Q: What does Boltzmann equation in r2SCAN+rVV10, with Se's mass set to 300 give for Y6GaTe3Se2 [C2/m] (temperature: 300, mass of: Se, mass: 300.0) (remark: without scattering by electrons; metallic, and in good metals electrons carry most of the heat; the lattice part leaves out scattering by electrons, so may be too high)?
A: The directionally averaged κ_L at 300 K from the r2SCAN phonon BTE with one element's mass altered is 6.65 W m-1 K-1, the phonon thermal conductivity κ_ph in the highest-κ direction at 300 K, from the Boltzmann equation with r2SCAN and a modified mass for one element is 8.06 W m-1 K-1, the lattice thermal conductivity along the least conductive direction at 300 K (BTE, r2SCAN, one element's atomic mass modified) is 5.82 W m-1 K-1, the r2SCAN-BTE phonon thermal conductivity anisotropy factor (highest/lowest direction) at 300 K after changing the atomic mass of one element is 1.38, the direction-averaged κ_L at 300 K without isotope scattering (r2SCAN phonon BTE, modified atomic mass for one element) is 6.92 W m-1 K-1 and the BTE-calculated LTC along the a axis at 300 K using r2SCAN with one element assigned a different mass is 7.38 W m-1 K-1.